| formula | symmetry | system | theory | remark | formation enthalpy [eV] |
|---|---|---|---|---|---|
| ordered Ta0.125Nb0.875P | Amm2, #38 | neutral Nb-site vacancy (site 3 of 5), 32-atom cell, μi = μi(pure element) | SevenNet-l3i5+D3(BJ) (machine-learned potential) | - | 3.6 |
| Sn2Ge2STe3 | Pm, #6 | neutral S-on-Te antisite defect (next to 2 Ge and 1 Sn), 32-atom cell, μi = μi(pure element) | r²SCAN+rVV10 | - | -0.4 |
| ScAg2In | Fm-3m | neutral Ag vacancy, 64-atom cell, from the pure elements | HSE06 | doubtful: it includes the strain energy of another functional's geometry | 0.6 |
| Sc2VPt9 | P4/mmm, #123 | neutral Pt-on-Sc antisite defect, 24-atom cell, μi = μi(pure element) | r²SCAN | doubtful: it includes the strain energy of another functional's geometry | 4.6 |
| BaInTeO6 | P312, #149 | neutral O-site vacancy, 27-atom cell, μi = μi(pure element) | LDA | doubtful: it includes the strain energy of another functional's geometry | -0.2 |
| La3Au2Cu4 | C2/m, #12 | neutral La-on-Au antisite defect, 27-atom cell, μi = μi(pure element) | HSE06 | doubtful: it includes the strain energy of another functional's geometry | 2.5 |
| CoPtNi3Al3 | Pm, #6 | neutral C interstitial defect, 24-atom cell, μi = μi(pure element) | PBEsol | - | 1.6 |
| Fe2P2O7 | P2_1/c, #14 | neutral Cu interstitial defect, 44-atom cell, μi = μi(pure element) | r²SCAN+rVV10 | - | 3.6 |
| Ni3AgAl4 | P4/mmm, #123 | neutral Ni-on-Ag antisite defect, 32-atom cell, μi = μi(pure element) | r²SCAN | - | -0.6 |
| TiCu3Al2 | P6_3/mmc, #194 | neutral Al-site vacancy, 48-atom cell, μi = μi(pure element) | r²SCAN | - | 1.8 |
| In2Ga6As3Sb5 | Fmm2 | neutral Sb interstitial, 32-atom cell, from the pure elements | LDA | doubtful: it includes the strain energy of another functional's geometry | 2.5 |
| BaSr2O | Fd-3m, #227 | neutral Sr-site vacancy, 32-atom cell, μi = μi(pure element) | SevenNet-l3i5 (machine-learned potential) | - | -1.9 |
| SrY3In4 | P4/mmm, #123 | neutral Y-on-Sr antisite defect, 32-atom cell, μi = μi(pure element) | MACE-MPA-0 (machine-learned potential) | - | -0.3 |
| Cs3MnO3 | P1, #1 | neutral O-site vacancy (site 3 of 3), 28-atom cell, μi = μi(pure element) | HSE06 | - | 3.9 |
| Ni2PbPtO6 | R3, #146 | neutral Li interstitial defect, 40-atom cell, μi = μi(pure element) | LDA | doubtful: it includes the strain energy of another functional's geometry | -2.7 |
| Ga4Al4Se7S | P3m1, #156 | neutral Al-site vacancy (site 2 of 4), 48-atom cell, μi = μi(pure element) | rVV10 | - | 2.6 |
| Sc2PtPd | Fm-3m, #225 | neutral Pd-on-Pt antisite defect, 32-atom cell, μi = μi(pure element) | LDA | doubtful: it includes the strain energy of another functional's geometry | 0.7 |
| TaRuNi4 | F-43m | neutral Ni vacancy, 24-atom cell, from the pure elements | MACE-MPA-0 (machine-learned potential) | - | 1.3 |
| Hf2Zr2TaSe10 | P-3m1, #164 | neutral Hf interstitial, 45-atom cell, μi = μi(pure element) | rVV10 | - | -0.4 |
| Cu2InGaO4 | P-3m1 | neutral Cu vacancy, 32-atom cell, from the pure elements | PBEsol | - | 1.1 |
| Mo7Ag | C2/m, #12 | neutral Mo-site vacancy (site 2 of 4), in the silver-rich limit, using a cell of 32 atoms | HSE06 | doubtful: it includes the strain energy of another functional's geometry | 3.0 |
| Mg2ZnGa9 | P4/mmm, #123 | neutral Mg-site vacancy, 24-atom cell, μi = μi(pure element) | PBEsol | - | 0.7 |
| Ca2Ir2GeSi | P4mm, #99 | neutral Ir-site vacancy, 24-atom cell, μi = μi(pure element) | MACE-MPA-0 (machine-learned potential) | - | 1.9 |
| Y2NiCuC | P4/mmm, #123 | neutral Cu-site vacancy, 30-atom cell, μi = μi(pure element) | r²SCAN | - | 0.4 |